Computed values

We ran DD-PBE0 on HSE06 geometries on a pair made of a La-for-Al substitution and a H interstitial (La_Al–H_i) in sapphire (aluminium oxide) (charge 0, spin 1/2, about C1 symmetry, nucleus: O with 3 Al at 1.86 to 1.92 Å, 1 H at 2.01 Å and 1 La at 2.49 Å, 2.01 Å from the atom with the most spin) (remark: this charge is never the stable one) and found that its a_iso(¹⁷O) is -52.8 MHz, its uniaxial hyperfine constant b of the oxygen-17 nucleus (A∥ = a + 2b) is -13.3 MHz, its CQ(¹⁷O) is 2.99 MHz and its N↑ − N↓ in the atom's Voronoi cell is 0.072 electrons.
We ran r2SCAN on HSE06 geometries on a pair made of a Sc-for-Hf substitution and a Ti-for-Hf substitution (Sc_Hf–Ti_Hf) in ferroelectric orthorhombic hafnium dioxide (charge 0, spin 1/2, about C1 symmetry, nucleus: O with 3 Hf at 2.13 to 2.21 Å and 1 Ti at 2.28 Å, 2.61 Å from the atom with the most spin) (remark: a lower, rearranged state exists; the electron may be partly the host's own; in a test radical the isotropic part was over 25% off the all-electron value) and found that its a_iso(¹⁷O) is -9.21 MHz and its uniaxial hyperfine constant b of the oxygen-17 nucleus (A∥ = a + 2b) is -7.04 MHz.
When a pair made of a Cl-for-O substitution and a N-for-O substitution (Cl_O–N_O) in monoclinic zirconium oxide in P21/c, #14 (charge -1, spin 1/2, on the O site with 4 Zr at a mean 2.21 Å and the O site with 3 Zr at a mean 2.09 Å, about C1 symmetry, nucleus: O with 4 Zr at 2.15 to 2.28 Å, 3.75 Å from the atom with the most spin) is calculated with PBEsol on HSE06 geometries, the a_iso(¹⁷O) is 0.07 MHz, the uniaxial hyperfine constant b of the oxygen-17 nucleus (A∥ = a + 2b) is -2.54 MHz and the N↑ − N↓ in the atom's Voronoi cell is 0.024 electrons.